First-principles data

Within GGA-PBEsol, pseudomorphic Rh on clean TiN(100) (remark: the same calculation in r2SCAN+rVV10 missed its lab check on wetting) is found to have an energy per atom to add monolayer 1 from the unstrained bulk metal (negative if it wets) of 1.14 eV, an energy per atom to add monolayer 2 from the unstrained bulk metal of 0.39 eV, an energy per atom to add monolayer 3 from the unstrained bulk metal of 0.18 eV, a change in surface energy from the first monolayer, against the bulk metal of 2.04 J/m² and a binding energy per atom of the first monolayer against free atoms (positive if bound) of 5.54 eV.

Within ωB97M-V//r2SCAN+rVV10, β-Si3N4(0001) with 6.0 F and 6.0 NH per nm² and adsorbed AsH3 (coverage 0.67 per nm², intact) (remark: not checked against measurements) is found to have an adsorption energy (negative if bound) of -0.31 eV.

Within r2SCAN on r2SCAN+rVV10 geometries, a surface Si atom (bonded to 3 Si, and to Si of the adsorbate; 0.4 Å below the adsorbate-free surface's top heavy atom) beside reacted SiI4 (split into I2Si (on Si) and 2 × I (on Si)) on bare Si(100), with buckled dimers (p(2×2)) (coverage 0.85 per nm²) (remark: other products may be lower) is found to have a Bader charge of Si (ground state) of 0.01 e and a Bader charge of Si (with the core hole, counting its charge) of -1.37 e.

the gas-phase reaction Ti(NEtMe)(OMe)3 → Ti(OMe)3 + NEtMe was studied in CCSD(T)//PBE0-D3(BJ) (remark: not checked against measurements), where its bond dissociation enthalpy at 298 K equals 303.6 kJ/mol.

Within HSE, wurtzite GaN with Li on 4.17% of the cation sites and Si on 8.33% of the cation sites (stress-free, one quasi-random Ga42Si4Li2N48 cell) (remark: not checked against measurements) is found to have a static permittivity perpendicular to c (at fixed strain) of 9.34 and a static permittivity along c (at fixed strain) of 10.32.

Within r²SCAN, an O atom (bonded to 3 In and 1 Ga; 2.99 Å from the defect) at an O vacancy (charge +2; the missing O was bonded to 1 In and 2 Ga; nearest metals Ga at 1.8 Å, In at 2.3 Å, Ga at 2.7 Å, Ga at 2.8 Å and In at 3.2 Å) in a-InGaO (In:Ga = 1:1) (remark: such values missed their lab check; a learned potential made the glass; includes a lasting rearrangement of the glass) is found to have a quadrupole coupling C_Q of ¹⁷O of 2.18 MHz and a field-gradient asymmetry η of 0.88.

Within rev-vdW-DF2, solid W2Cl10 (molecular crystal, space group P-1, 1 formula unit per primitive cell, hypothetical packing copied from the Mo analogue) (remark: the crystal's electronic state is unsure) is found to have a density of 3.967 g/cm³.

An O atom (in a molecule with no bond to the surface; bonded to C; accepting an H bond from O) of intact adsorbed acetic acid on α-cristobalite SiO2(101) with 2.4 OSiMe3 and 2.4 OH per nm² (coverage 0.61 per nm²) was studied in r2SCAN+rVV10 (remark: one of several forms of this termination; at best metastable, as a reacted form is lower), where its bond length O-C equals 1.22 Å, its hydrogen-bond length from H to its acceptor (accepted from O) equals 1.71 Å and its height above the adsorbate-free surface's top heavy atom equals -1.9 Å.